| Formula | Space group | System | Functional | Calculated VBM–CBM gap [eV] |
|---|---|---|---|---|
| CaAgTeCl | #166 | - | HSE06+D3 | 2.61 |
| BaPb2Ag3O6 | #12 | - | HISS+SOC | 0.00 |
| AuGaS2 | #122 | on the lattice of AgGaS2 | PBEsol+D3(BJ) | 0.00 |
| NiMo | #221 | - | revTPSS | 0.00 |